{"formula": "wurtzite GaN", "sg": "P63mc", "case": "Sc on Ga's site next to interstitial N, charge 0, spin 1/2, about C1 symmetry", "xc": "PBEsol on HSE06 geometries", "total spin population on the Ga atoms [electrons]": 0.09, "total spin population on the N atoms [electrons]": 0.91, "total spin population on the Sc atoms [electrons]": 0.00}